Computed values

clean Ru(0001), surface Ru atom (bonded to 9 Ru, and to O of the adsorbate; level with the adsorbate-free surface's top heavy atom) beside intact adsorbed tBuOH, adsorbate coverage of 0.99 per nm² by PBEsol ΔSCF on r²SCAN+rVV10 geometries (remark: its lab check passed, but had no case like this) => core-level Ru 3d5/2 binding energy (from the Fermi level, calibrated to one measured line) 279.85 eV, core-level Ru 3d5/2 binding-energy shift (relative to the substrate's own line) -0.15 eV